DFT results

crystal, system, theory, remark, result
"(Ca, Si)-codoped w-GaN with Ca on 8.33% and Si on 8.33% of cation sites", "(0001) film, -2% biaxial strain, Ga40Ca4Si4N48 SQS cell, homogeneous polarization switching via the h-BN-like structure", r2SCAN+rVV10, -, volume per cation site (at the transition state) 23.48 Å³; c/a ratio (at the transition state) 1.756; theoretical band gap (at the transition state) 1.52 eV
amorphous In-Ga oxide (In:Ga = 1:5), "O atom (neighbours Ga at 1.79 Å (which has 4 O), In at 2.00 Å (4 O); 2.5 Å from the defect) at an O vacancy (charge +2; the missing O was bonded to 4 Ga; nearest metals Ga at 2.2 Å, Ga at 2.3 Å, Ga at 3.1 Å, Ga at 3.1 Å and Ga at 3.1 Å), 1 eV broadening, energy scale calibrated to ZnO's measured peak", r2SCAN with a full core hole, not checked against measurements; a learned potential made the glass; includes a lasting rearrangement of the glass, peak cross-section of the O K-edge absorption (1st of 4 peaks) 0.50 Mb; peak cross-section of the O K-edge absorption (2nd of 4 peaks) 0.73 Mb; peak cross-section of the O K-edge absorption (3rd of 4 peaks) 0.70 Mb; peak cross-section of the O K-edge absorption (4th of 4 peaks) 0.72 Mb
alpha-bismuth(III) selenide, N interstitial defect, DD-RSH-CAM, "a lower state may be missing; spin-orbit coupling matters here, and is left out; a charge may not be stable; this method missed its lab check", transition level above valence band (+3/+2) 0.06 eV; transition level below conduction band (+3/+2) 0.69 eV; transition level above valence band (+2/-1) 0.28 eV; transition level below conduction band (+2/-1) 0.47 eV
cubic diamond (carbon), "substitutional Ga, charge 0, spin 1/2, about C3v symmetry, nucleus: C with 4 C at 1.53 to 1.55 Å, 2.34 Å from the atom with the most spin, mean of 3 alike", HSE06, -, principal ¹³C hyperfine value (smallest in size) 14.5 MHz; principal ¹³C hyperfine value (middle in size) 14.8 MHz; principal ¹³C hyperfine value (largest in size) 32.7 MHz; core-polarization part of the isotropic ¹³C hyperfine coupling -6.16 MHz
K at an Pd site in a-Pd80Si20, average over sites, RPBE on r2SCAN geometries, not checked against measurements; a learned potential made the glass, substitution energy (against bulk K and bulk Pd) 2.22 eV
an O vacancy near the interface of HfO2/SiO2 on Si0.75Ge0.25(001) strained to Si, "2.8 Å into the amorphous SiO2 from interface 1, the upper (001) face of Si0.75Ge0.25 against SiO2", HISS, one site in one model; shallow levels aren't counted, stable charge across the gap of Si0.75Ge0.25 0.00 e
amorphous sp²-bonded BN, "reaction B-N + H2S → B-SH + H-N of one molecule with one B-N bond, at one 1.46 Å bond picked as typical, with the attacked B bonded to 3 N, and the leaving N to 3 B at angles of 121° and 129° to the bond", transition-state theory on r2SCAN+rVV10, not checked against measurements; the glass is a bond-switching model; no tunnelling or back reaction, "log10 of the prefactor in s⁻¹ (including the zero-point term, 25 °C) 12.9; log10 of the rate constant in s⁻¹ (once the molecule is beside the bond, 400 °C) -1.5; log10 of the rate per bond in s⁻¹ (in equilibrium with the gas at 1 bar, 400 °C) -5.3; log10 of the prefactor in s⁻¹ (including the zero-point term, 400 °C) 12.2; log10 of the rate constant in s⁻¹ (once the molecule is beside the bond, 900 °C) 4.1; log10 of the rate per bond in s⁻¹ (in equilibrium with the gas at 1 bar, 900 °C) -0.8"
α-AlF3(01-12) at the hexacoordinated surface site, "reaction Al* + THF(g) → Al(THF)* at a top Al atom (originally bonded to 6 F), 1.92 nm² supercell", ωB97M-V//r2SCAN+rVV10, not checked against measurements; a state may be metastable, reaction energy of the ligand's uptake -1.85 eV